[r2SCAN+rVV10] AuSe3W (space group P-1, triclinic): mass per unit volume = 8.96 g/cm^3, E_hull (compound itself excluded from the hull) = 41 meV atom⁻¹, E_coh = 4.43 eV/atom, electronic density of states at the Fermi level N(EF) = 0.03 per eV per atom
[r2SCAN meta-GGA] Ca2TiTcO6 (space group P21/c): mass per unit volume = 4.69 g/cm^3, E_hull (compound itself excluded from the hull) = 2 meV atom⁻¹, E_coh = 6.15 eV/atom
[r2SCAN+U] In3NiO6 (space group Pcca, orthorhombic): mass per unit volume = 6.81 g/cm^3, E_hull (compound itself excluded from the hull) = 79 meV atom⁻¹
[r2SCAN meta-GGA] Bi2O7OsY (space group Amm2, orthorhombic): mass per unit volume = 8.86 g/cm^3, E_hull (compound itself excluded from the hull) = 19 meV atom⁻¹, E_coh = 5.18 eV/atom